{"formula": "CsPbErBr6", "sg": "P312", "xc": "HSE", "remark": "4f levels left out", "theoretical E_g^dir [eV]": 4.91}
{"formula": "BaSr2CoO5", "sg": "I4/mcm", "xc": "r2SCAN+U", "magnitude of the Sr quadrupole coupling constant [MHz]": 56.2, "highest ν_NQR(Sr) [MHz]": 9.32, "electric field gradient V_zz at Co [×10²¹ V/m²]": -2.55, "EFG asymmetry (Co)": 0.00, "magnitude of the Co quadrupole coupling constant [MHz]": 25.9, "highest ν_NQR(Co) [MHz]": 5.56}
{"formula": "Rb2Cr2UO10", "sg": "P-1", "xc": "r²SCAN", "elastic shear modulus [GPa]": 9.5, "Young modulus [GPa]": 24.3, "Poisson ratio (ν)": 0.29, "theoretical density [g/cm^3]": 4.14, "hydrostatic bulk modulus [GPa]": 15.9, "elastic anisotropy (universal index)": 3.2}
{"formula": "Zr2NbC3", "sg": "Pnma", "xc": "r²SCAN", "R at λ = 450 nm [%]": 41, "R at λ = 550 nm [%]": 39, "R at λ = 633 nm [%]": 35, "R at λ = 650 nm [%]": 34}
{"formula": "NdMnO3", "sg": "Pnma", "xc": "r2SCAN+U", "electron mass parallel to the b-axis [m0]": 0.47, "electron effective mass along the a axis [m0]": 3.3, "effective electron mass in the c direction [m0]": 3.8}
{"formula": "CmSCl", "sg": "P21/c", "xc": "r2SCAN+rVV10", "absolute local spin moment on curium including SOC [μ_B]": 6.52}
{"formula": "C14H28Li4O20", "sg": "P-1", "xc": "r2SCAN+rVV10", "enthalpy of formation [eV/atom]": -0.98}
{"formula": "CsPaOBr4", "sg": "C2/m", "xc": "r2SCAN + spin-orbit coupling", "r2SCAN E_g w/ SOC [eV]": 2.19}
{"formula": "Sc3Zr2In", "sg": "Pmc21", "xc": "r²SCAN", "C44 [GPa]": 28.8, "C55 [GPa]": 43.3, "C66 [GPa]": 43.2}
{"formula": "Cs3PbCo2F9", "sg": "P-3m1", "xc": "HSE", "highest Co on-site moment magnitude within atom-centered spheres [μ_B]": 2.66}
{"formula": "Bi7Ti4TaO21", "sg": "C2", "xc": "r2SCAN shifted to the HSE06 gap + spin-orbit coupling", "refractive index (589 nm, nearly ⊥ bc plane)": 2.47, "b-axis refractive index at 589 nm": 2.47, "n(589 nm) at 3° from c": 2.54}
{"formula": "YAuO2", "sg": "R-3m", "xc": "r²SCAN", "volume [Å³/atom]": 16.5}
{"formula": "BiNbF10", "sg": "P-1", "xc": "r2SCAN+rVV10", "C45 [GPa]": 0.0, "C46 [GPa]": 0.2, "C56 [GPa]": 1.2}
{"formula": "YRhSb", "sg": "P-62m", "case": "Sb-121 Mossbauer data", "xc": "r²SCAN", "Sb Mössbauer isomer shift with respect to InSb [mm/s]": 1.61, "Sb quadrupole interaction eQV_zz [mm/s]": -4.45, "electric field gradient V_zz at Sb [×10²¹ V/m²]": 10.2, "EFG asymmetry (Sb)": 0.88}
{"formula": "CoPdPt4", "sg": "P4/mmm", "xc": "r²SCAN", "μ_Co [μ_B]": 2.27, "μ_Pd [μ_B]": 0.31}
{"formula": "CsGd2CuTeS3", "sg": "Cmcm", "xc": "r2SCAN+rVV10 shifted to the HSE06 gap", "theoretical blueshift of the absorption onset from the bandgap [eV]": 0.63, "photon energy hν at the 10 per micron onset of direct absorption [eV]": 3.13, "direct absorption coefficient at 589 nm [per μm]": 0.00, "photovoltaic efficiency limit of a 0.5 μm film from direct optical transitions [%]": 7.3}
{"formula": "TiZn4", "sg": "Imma", "xc": "r²SCAN", "CIELAB lightness": 75, "a* value": 1, "b* value": 7, "C* (CIELAB color)": 7}
{"formula": "Hf2PdSb", "sg": "P21/m", "xc": "r²SCAN", "interband ε_2 at 0.5 eV": 62, "interband ε_2 at 0.75 eV": 47, "interband ε_2 at 1 eV": 29, "interband ε_2 at 1.25 eV": 18, "interband ε_2 at 1.5 eV": 14, "interband ε_2 at 2 eV": 15}
{"formula": "MnTeSe", "sg": "P3m1", "xc": "r2SCAN+rVV10", "C11 [GPa]": 84.7, "C12 [GPa]": 27.8, "C13 [GPa]": 27.6, "C33 [GPa]": 38.6, "C44 [GPa]": 11.9, "C14 [GPa]": -7.2}
{"formula": "La3Mg7Zn4", "sg": "C2/m", "xc": "r²SCAN", "C11 [GPa]": 84.4, "C12 [GPa]": 16.9, "C13 [GPa]": 34.1, "C22 [GPa]": 92.2, "C23 [GPa]": 38.5, "C33 [GPa]": 65.4}
{"formula": "NbMnRu2", "sg": "Fm-3m", "xc": "r²SCAN", "occupation n_4d per Nb atom": 4.1, "centroid of the occupied Nb 4d PDOS (E_F = 0) [eV]": -3.05, "occupation n_3d per Mn atom": 5.5, "centroid of the occupied Mn 3d PDOS (E_F = 0) [eV]": -2.82, "occupation n_4d per Ru atom": 7.4, "centroid of the occupied Ru 4d PDOS (E_F = 0) [eV]": -2.63}
{"formula": "ZnGa4Al5", "sg": "Pmmm", "xc": "r²SCAN", "remark": "metallic, and in good metals electrons carry most of the heat", "Pugh's ductility index (B/G)": 4.82, "longitudinal speed of sound [km s⁻¹]": 4.45, "transverse wave speed c_T [km s⁻¹]": 1.79, "v_m [km s⁻¹]": 2.03, "θ_Debye [K]": 239, "κ_L,min [W/m·K]": 0.70}
{"formula": "Mg2Co2Ge", "sg": "P4/mbm", "xc": "r²SCAN", "ω_p [eV]": 1.86, "RMS Fermi velocity [×10⁵ m/s]": 1.59, "ρ_0λ product [×10⁻¹⁶ Ω m²]": 26.0, "lowest plasma frequency ω_p [eV]": 1.28, "maximum plasma energy ħω_p [eV]": 2.09, "ρλ along the most favorable axis [×10⁻¹⁶ Ω m²]": 20.5}
{"formula": "Sr2Pd4SnAs3", "sg": "P-4m2", "xc": "r²SCAN", "electric field gradient V_zz at Sr [×10²¹ V/m²]": -1.64, "EFG asymmetry (Sr)": 0.89, "magnitude of the Sr quadrupole coupling constant [MHz]": 12.1, "highest ν_NQR(Sr) [MHz]": 1.89, "electric field gradient V_zz at Sn [×10²¹ V/m²]": -19.7, "EFG asymmetry (Sn)": 0.00}
{"formula": "SrGaPaO5", "sg": "C2/c", "xc": "r2SCAN shifted to the HSE06 gap", "long-wavelength refractive index": 1.84, "ε_∞": 3.37, "n at 589 nm": 1.86, "Δn (long-wavelength limit)": 0.027, "Δn at 589 nm": 0.029, "Abbe number V_d": 44}
{"formula": "Y2Zn4Ga3Al", "sg": "P-4m2", "xc": "r²SCAN", "R at λ = 450 nm [%]": 55, "R at λ = 550 nm [%]": 57, "R at λ = 633 nm [%]": 55, "R at λ = 650 nm [%]": 55}
{"formula": "TaPd3Au4", "sg": "C2/m", "xc": "r²SCAN", "volume [Å³/atom]": 16.3}
{"formula": "Ba2Ni3Fe8Sb2O22", "sg": "C2/m", "xc": "HSE", "theoretical E_g^dir [eV]": 2.04, "theoretical E_gap with SO coupling [eV]": 1.49}
{"formula": "Ca3PdSn3Bi2", "sg": "P-62m", "xc": "r2SCAN+rVV10", "CIELAB lightness": 76, "a* value": -2, "b* value": -5, "C* (CIELAB color)": 5}
{"formula": "AuInS2", "sg": "Ibam", "xc": "r2SCAN+rVV10", "electron effective mass along the a axis [m0]": 0.40, "effective electron mass in the c direction [m0]": 0.42, "electron mass parallel to the b-axis [m0]": 0.42}
{"formula": "Hf2N", "sg": "P42/mnm", "xc": "r²SCAN", "remark": "elastically unstable", "C11 [GPa]": 154, "C12 [GPa]": 333, "C13 [GPa]": 109, "C33 [GPa]": 423, "C44 [GPa]": 147, "C66 [GPa]": 132}
{"formula": "SrRh3Zn2", "sg": "P6/mmm", "xc": "r²SCAN", "NN Rh–Zn separation [Å]": 2.54, "NN Sr–Zn separation [Å]": 3.18}